First-principles data

Compound	Symmetry	Functional	Mean distance from the W site to its 3 nearest neighbours [Å]
monoclinic W2TaVC2	Cm	PBEsol	2.108